Q: What does PBEsol give for VCr₃ (Fm3̄m)?
A: The bulk modulus K is 263 GPa.

Q: What does PBEsol give for NbVMo₄ (Cmmm)?
A: The bulk modulus K is 250 GPa.

Task: estimate the PBEsol result for NaLi₂SbBr₆ (R3̄).
Answer: bulk modulus K 14 GPa

Q: What does PBEsol give for Mg3ZnN (Pm-3m)?
A: The bulk modulus K is 75 GPa.

Task: estimate the HSE06 result for As₄O₇ (P1̄).
Answer: bulk modulus K 24 GPa

Q: What does PBEsol give for Sc₃Ru₂Cu (P4/mmm)?
A: The bulk modulus K is 131 GPa.

Task: estimate the MACE-MPA-0 (machine-learned potential) result for TiAu₂Zn (P4/mmm).
Answer: bulk modulus K 121 GPa

Task: estimate the HSE06+D3(BJ) result for SnBiTe₃ (R3̄).
Answer: bulk modulus K 32 GPa